Relaxed structures from a DFT study of F on O's site next to Y on Ti's site in TiO2 (I41/amd)

They can include metastable forms and reference structures, such as a clean host or a free molecule. Learned potentials proposed many of the starting structures, and made any amorphous part.

A periodic cell (FO107Ti53Y), relaxed in HSE06:
162
Lattice="-3.7593 7.5187 9.5863 -7.5187 3.7593 -9.5863 -13.1577 -1.8797 4.7931" pbc="T T T"
Ti -9.383 3.764 -7.184
O -11.285 3.744 -6.801
O -7.508 3.76 -6.773
O -13.171 3.707 -5.23
O -9.39 3.712 -5.228
Ti -11.286 3.63 -4.863
Ti -15.042 3.766 -4.796
Ti -7.515 3.754 -4.793
O -11.285 5.508 -4.516
O -11.264 1.825 -4.394
O -18.777 1.892 -4.354
O -15.014 1.893 -4.366
O -7.5 1.873 -4.374
O -3.738 1.885 -4.378
O -7.54 5.636 -4.377
O -11.274 7.344 -3.008
O -11.268 3.725 -2.866
O -18.811 3.771 -2.816
O -15.07 3.775 -2.824
O -7.511 3.755 -2.822
Ti -18.791 1.887 -2.389
Ti -15.05 1.892 -2.408
Ti -11.257 1.854 -2.399
Ti -7.512 1.876 -2.405
Ti -3.762 1.883 -2.404
Ti -15.051 5.644 -2.399
Ti -11.274 5.569 -2.409
Ti -7.519 5.636 -2.405
O -16.919 1.9 -1.974
O -13.159 1.927 -2.01
O -9.39 1.872 -1.992
O -5.64 1.882 -1.977
O -16.929 5.638 -1.967
O -13.165 5.627 -1.988
O -9.394 5.614 -1.99
O -11.275 5.669 -0.462
O -18.794 1.891 -0.409
O -11.268 1.943 -0.45
O -7.525 1.885 -0.425
O -3.761 1.874 -0.419
O -15.042 1.953 -0.432
O -18.81 5.634 -0.413
O -7.52 5.649 -0.423
O -15.044 5.666 -0.421
O -11.28 9.402 -0.225
Ti -13.164 2.028 -0.067
Ti -16.917 1.89 0.002
Ti -9.395 1.891 -0.005
Ti -5.648 1.872 -0.003
Ti -1.889 1.871 -0.01
Ti -20.682 5.645 0.007
Ti -16.929 5.646 0.006
Ti -9.392 5.647 -0.003
Ti -13.169 5.697 -0.018
Ti -13.17 9.409 0.051
Ti -9.398 9.401 0.058
O -13.154 0.147 0.277
O -9.433 0.009 0.414
O -5.687 0.004 0.423
O -1.9 0.008 0.424
O -16.926 3.768 0.425
O -13.147 3.83 0.408
O -9.394 3.772 0.413
O -5.657 3.758 0.406
O -16.962 7.505 0.44
O -13.175 7.526 0.438
O -9.374 7.514 0.441
O -13.156 1.932 1.933
O -16.923 1.883 1.974
O -9.392 1.892 1.963
O -5.661 1.877 1.97
O -1.847 1.877 1.967
O -20.652 5.633 1.979
O -16.913 5.633 1.989
O -9.412 5.636 1.975
O -5.625 5.63 1.978
O -13.139 5.655 1.985
O -16.94 9.394 1.999
O -13.177 9.402 2.026
O -9.356 9.4 2.032
Ti -9.405 0.008 2.384
Ti -5.664 0.003 2.387
Ti -13.156 0.085 2.386
Ti -16.918 3.761 2.394
Ti -13.146 3.797 2.416
Ti -9.395 3.766 2.392
Ti -5.652 3.76 2.373
Ti -20.628 7.516 2.434
Ti -16.909 7.509 2.416
Ti -13.144 7.525 2.428
Ti -9.387 7.516 2.41
O -3.761 3.682 2.738
O -15.042 0.029 2.804
O -11.277 0.04 2.806
O -7.533 0.026 2.812
O -18.795 3.754 2.817
O -15.035 3.766 2.814
O -11.271 3.764 2.82
O -7.523 3.776 2.813
O -18.771 7.515 2.846
O -15.029 7.505 2.819
O -11.263 7.53 2.825
O -7.513 7.487 2.823
O -22.409 7.519 2.943
O -13.156 -0.01 4.334
O -9.404 -0.004 4.371
O -16.915 3.743 4.373
O -5.634 3.742 4.351
O -13.151 3.759 4.369
O -9.391 3.759 4.376
O -16.891 7.494 4.388
O -13.141 7.498 4.38
O -9.384 7.505 4.389
O -20.607 7.52 4.458
Ti -3.764 3.494 4.685
Ti -11.271 0.004 4.794
Ti -15.042 3.737 4.778
Ti -18.796 3.758 4.783
Ti -11.266 3.761 4.798
Ti -7.516 3.769 4.795
Ti -18.799 7.524 4.832
Ti -15.043 7.467 4.786
Ti -11.268 7.511 4.801
Ti -7.51 7.514 4.803
F -3.761 5.638 4.906
O -15.015 1.871 5.194
O -11.278 1.879 5.211
O -7.499 1.885 5.206
O -18.779 5.625 5.22
O -15.015 5.613 5.205
O -11.27 5.634 5.215
O -7.49 5.639 5.232
O -15.064 3.744 6.764
O -11.28 3.757 6.768
O -7.557 3.759 6.769
O -18.811 7.528 6.793
O -15.026 7.505 6.773
O -11.285 7.513 6.774
O -7.547 7.524 6.775
Y -3.762 5.644 7.139
Ti -15.024 1.876 7.173
Ti -11.283 1.88 7.192
Ti -18.804 5.623 7.173
Ti -15.03 5.616 7.18
Ti -11.299 5.634 7.199
Ti -7.579 5.639 7.228
O -16.922 5.697 7.538
O -13.157 1.899 7.609
O -13.17 5.615 7.602
O -9.439 5.635 7.638
O -5.796 5.637 7.733
O -15.046 1.854 9.144
O -15.054 5.653 9.147
O -11.324 5.635 9.175
O -18.787 5.659 9.158
O -7.601 5.636 9.254
Ti -16.919 5.918 9.483
Ti -13.163 5.635 9.599
Ti -9.414 5.63 9.624
O -13.196 3.756 10.027
O -16.914 5.826 11.374
O -13.137 5.647 11.566

A periodic cell (FO107Ti53Y), relaxed in DD-r2SCAN (16.6% exact exchange):
162
Lattice="-3.7584 7.5168 9.5413 -7.5168 3.7584 -9.5413 -13.1544 -1.8792 4.7706" pbc="T T T"
Ti -9.381 3.762 -7.148
O -11.281 3.743 -6.774
O -7.507 3.754 -6.746
O -13.166 3.705 -5.196
O -9.388 3.71 -5.194
Ti -11.283 3.629 -4.836
Ti -15.038 3.764 -4.772
Ti -7.513 3.752 -4.768
O -11.282 5.507 -4.497
O -11.26 1.822 -4.377
O -15.009 1.889 -4.351
O -7.497 1.871 -4.358
O -3.735 1.882 -4.363
O -7.539 5.633 -4.362
O -18.771 1.889 -4.338
O -11.27 7.341 -2.987
O -11.265 3.721 -2.845
O -18.807 3.767 -2.794
O -15.065 3.772 -2.802
O -7.509 3.752 -2.8
Ti -11.255 1.849 -2.386
Ti -18.785 1.884 -2.375
Ti -15.045 1.888 -2.395
Ti -7.51 1.873 -2.391
Ti -3.76 1.88 -2.39
Ti -15.046 5.64 -2.386
Ti -11.271 5.565 -2.398
Ti -7.517 5.633 -2.391
O -16.914 1.898 -1.97
O -13.154 1.924 -2.006
O -9.387 1.87 -1.987
O -5.638 1.88 -1.973
O -16.924 5.634 -1.963
O -13.161 5.623 -1.984
O -9.392 5.611 -1.985
O -11.272 5.665 -0.451
O -18.789 1.889 -0.398
O -15.037 1.949 -0.421
O -11.265 1.939 -0.438
O -7.522 1.881 -0.414
O -3.76 1.872 -0.408
O -18.805 5.63 -0.403
O -7.518 5.646 -0.413
O -15.04 5.663 -0.411
O -11.277 9.398 -0.214
Ti -13.159 2.024 -0.063
Ti -16.911 1.887 0.003
Ti -9.392 1.888 -0.003
Ti -5.645 1.869 -0.001
Ti -1.886 1.868 -0.009
Ti -20.676 5.643 0.009
Ti -16.924 5.643 0.008
Ti -9.39 5.644 -0.001
Ti -5.637 5.634 -0.009
Ti -13.164 5.694 -0.016
Ti -13.169 9.405 0.053
Ti -9.395 9.396 0.059
O -13.15 0.142 0.273
O -9.432 0.006 0.407
O -5.684 0.002 0.416
O -1.9 0.006 0.418
O -16.92 3.765 0.417
O -13.143 3.827 0.402
O -9.391 3.768 0.406
O -5.656 3.755 0.398
O -16.957 7.502 0.433
O -13.173 7.523 0.432
O -9.37 7.51 0.434
O -13.153 1.93 1.931
O -16.918 1.881 1.973
O -9.388 1.888 1.963
O -5.66 1.875 1.97
O -1.845 1.875 1.967
O -20.647 5.63 1.979
O -16.908 5.63 1.988
O -9.411 5.633 1.975
O -5.62 5.626 1.976
O -13.134 5.653 1.984
O -16.935 9.39 1.999
O -13.176 9.398 2.026
O -9.351 9.396 2.032
Ti -9.402 0.005 2.376
Ti -5.66 0.001 2.378
Ti -13.151 0.083 2.375
Ti -16.913 3.758 2.384
Ti -13.141 3.796 2.405
Ti -9.392 3.763 2.382
Ti -5.65 3.757 2.363
Ti -20.623 7.512 2.426
Ti -16.904 7.506 2.407
Ti -13.14 7.523 2.418
Ti -9.385 7.512 2.401
O -3.759 3.678 2.719
O -15.037 0.027 2.786
O -11.274 0.038 2.788
O -7.53 0.023 2.794
O -18.79 3.751 2.798
O -15.03 3.763 2.795
O -11.268 3.76 2.802
O -7.521 3.774 2.794
O -18.765 7.51 2.829
O -15.025 7.5 2.801
O -11.26 7.529 2.806
O -7.511 7.482 2.805
O -22.403 7.515 2.924
O -13.152 -0.013 4.323
O -5.631 3.745 4.339
O -9.401 -0.005 4.359
O -16.91 3.739 4.36
O -13.147 3.756 4.357
O -9.388 3.755 4.364
O -20.603 7.517 4.445
O -16.886 7.49 4.378
O -13.137 7.494 4.369
O -9.381 7.501 4.377
Ti -3.762 3.497 4.663
Ti -11.269 0.001 4.773
Ti -15.037 3.734 4.756
Ti -11.263 3.757 4.778
Ti -7.514 3.766 4.775
Ti -18.793 7.52 4.811
Ti -15.037 7.463 4.767
Ti -11.264 7.507 4.781
Ti -7.507 7.51 4.782
F -3.76 5.634 4.871
O -15.01 1.868 5.165
O -11.275 1.877 5.182
O -7.495 1.883 5.176
O -18.774 5.622 5.19
O -15.01 5.609 5.176
O -11.267 5.63 5.186
O -7.49 5.636 5.203
O -15.062 3.741 6.74
O -11.276 3.754 6.745
O -7.556 3.756 6.746
O -18.806 7.523 6.771
O -15.021 7.5 6.75
O -11.283 7.509 6.751
O -7.545 7.52 6.752
Ti -15.019 1.873 7.141
Ti -18.8 5.619 7.14
Ti -15.026 5.61 7.147
Y -3.761 5.641 7.104
Ti -11.279 1.877 7.161
Ti -11.296 5.631 7.167
Ti -7.578 5.635 7.197
O -16.917 5.694 7.497
O -13.154 1.898 7.569
O -13.167 5.611 7.563
O -9.437 5.632 7.598
O -5.794 5.632 7.691
O -15.043 1.857 9.109
O -18.781 5.649 9.123
O -15.05 5.643 9.113
O -11.32 5.633 9.142
O -7.597 5.633 9.218
Ti -16.915 5.909 9.439
Ti -13.161 5.631 9.557
Ti -9.414 5.626 9.581
O -13.189 3.753 9.975
O -16.91 5.821 11.328
O -13.133 5.643 11.521
